Calculated properties

At the r²SCAN+rVV10 level, BiGeRuO7 (P1) shows a formation energy per atom of -1.3 eV per atom.
At the DFT (r2SCAN) level, Al3RhO6 (R3) shows a formation energy per atom of -2.7 eV per atom.
According to DFT (r2SCAN), NiPd3Si4 (P2_1/m) has a formation energy per atom of -0.5 eV per atom.
At the DFT (r2SCAN) level, Zr18Mo8NiSi (P-6m2) shows a formation energy per atom of -0.2 eV per atom.
At the DFT (r2SCAN) level, TiGa3Si2 (P6_322) shows a formation energy per atom of 0.0 eV per atom.
At the r²SCAN+rVV10 level, Mg2NiP2 (Pmc2_1) shows a formation energy per atom of -0.6 eV per atom.
According to DFT (r2SCAN), TiCrSi2 (P4/mmm) has a formation energy per atom of -0.3 eV per atom.
At the r²SCAN+rVV10 level, Cr2Bi3 (P-3m1) shows a formation energy per atom of 0.0 eV per atom.
According to DFT (r2SCAN), MgScZrN3 (P3m1) has a formation energy per atom of -1.8 eV per atom.
According to DFT (r2SCAN), KLaSi (Cmcm) has a formation energy per atom of -0.4 eV per atom.
According to SCAN, La2MoO6 (I-42m) has a formation energy per atom of -3.1 eV per atom.
At the r²SCAN+rVV10 level, MnRh3Sb4 (C2/m) shows a formation energy per atom of -0.5 eV per atom.
At the rev-vdW-DF2 level, CuNb2Br2F12 (P-1) shows a formation energy per atom of -2.5 eV per atom.
At the DFT (r2SCAN) level, FeAl2 (Fddd) shows a formation energy per atom of -0.2 eV per atom. Experimentally, FeAl2 (P-1) has a formation enthalpy of -81.59 kJ/mol (298 K).
At the DFT (r2SCAN) level, ZrVGe2 (Pbam) shows a formation energy per atom of -0.6 eV per atom.
At the DFT (r2SCAN) level, InAlSn (P4/nmm) shows a formation energy per atom of 0.2 eV per atom.
According to DFT (r2SCAN), Y3GaO6 (P2_1/m) has a formation energy per atom of -3.4 eV per atom.
At the r²SCAN+U+rVV10 level, CuCoVO4 (Cmcm) shows a formation energy per atom of -1.7 eV per atom.
According to r²SCAN+rVV10, SnTeO4 (Cmcm) has a formation energy per atom of -1.4 eV per atom.
At the r²SCAN+rVV10 level, Cs2HgS2 (C2/m) shows a formation energy per atom of -1.0 eV per atom.
According to r²SCAN+U, Cr(OH)Cl2 (Fddd) has a formation energy per atom of -1.5 eV per atom.
According to HSEsol, CsKLiSb (P-3m1) has a formation energy per atom of -0.5 eV per atom.
According to r²SCAN+rVV10, CoAl2Se4 (P-42c) has a formation energy per atom of -0.8 eV per atom.
At the DFT (r2SCAN) level, Ti2RhCu2Ge2Si2 (P2_12_12_1) (spin polarization neglected) shows a formation energy per atom of -0.4 eV per atom.